First-principles data

GGA-PBEsol run on ordered Ta0.5Nb0.5W0.5Mo0.5 [P4mm] finished: mean atomic volume = 16.4 Å3/atom
WC run on ScLu2Li3Te6 [P-31m] finished: ΔH_f = -1.24 eV/atom